Within r2SCAN ΔSCF, an O atom (of a hydroxyl; neighbours In at 2.19 Å (which has 6 O), In at 2.20 Å (6 O), In at 2.32 Å (5 O); H at 1.005 Å; 1.01 Å from the defect) at interstitial H (charge +1; as a hydroxyl; nearest metals Ga at 2.6 Å, Zn at 2.6 Å, In at 2.7 Å, In at 2.7 Å and In at 2.7 Å) in amorphous In-Ga-Zn oxide (In:Ga:Zn = 2:3:1) (remark: a learned potential made the glass; the structure isn't a minimum in HSE06; includes a lasting rearrangement of the glass; without the cell's charged background, about 0.2 eV higher per unit of positive charge) is found to have a core-level O 1s binding-energy shift (relative to its element's mean in the defect-free film) of 0.89 eV.